Simulation summary

## α-quartz SiO2(10-10) with 7.6 vicinal silanols per nm², ordered monolayer of the silanetriol C6H8O3Si (O-H* + R-Si(OH)3 → O-Si(OH)2R* + H2O, R = phenyl), 3.82 molecules/nm², 2 per cell
rev-vdW-DF2 results
remark: this kind of calculation missed its lab check; such tilts were far too large; the silanes aren't cross-linked
avg. tail tilt vs. surface normal: 24 °

## bare hex-La2O3(0001), ordered monolayer of the amine C4H11N (R-NH2 → RNH2*, R = butyl), 3.74 molecules/nm², 2 per cell
rev-vdW-DF2 results
remark: this kind of calculation missed its lab check; such tilts were far too large
avg. tail tilt vs. surface normal: 71 °

## bare Ta(110) surface, ordered monolayer of the carboxylic acid C12H24O2 (R-COOH → RCOO* + ½ H2, R = undecyl), 5.21 molecules/nm², 2 per cell
rev-vdW-DF2 results
remark: this kind of calculation missed its lab check; such tilts were far too large; a carboxylate has bent over, and binds through its carbon too
avg. tail tilt vs. surface normal: 26.5 °

## m-HfO2(001) (hydroxylated, 7.6 bridging OH per nm²), ordered monolayer of the aminosilane C12H29NSi (O-H* + R-SiMe2(NMe2) → O-SiMe2R* + HNMe2, R = octyl), 2.53 molecules/nm², 2 per cell
rev-vdW-DF2 results
remark: this kind of calculation missed its lab check; such tilts were far too large
avg. tail tilt vs. surface normal: 54.5 °

## bare wurtzite ZnO(10-10), ordered monolayer of the carboxylic acid C7H6O2 (R-COOH → RCOO* + H*, R = phenyl, H* on a surface anion), 3.98 molecules per nm², 2 per cell
rev-vdW-DF2 results
remark: this kind of calculation missed its lab check; such tilts were far too large
avg. tail tilt vs. surface normal: 33 °

## bare AlN(10-10), ordered monolayer of the sulfonic acid C4H10O3S (R-SO3H → RSO3* + H*, R = butyl, H* on a surface anion), 4.32 molecules per nm², 2 per cell
rev-vdW-DF2 results
remark: this kind of calculation missed its lab check; such tilts were far too large
avg. tail tilt vs. surface normal: 23 °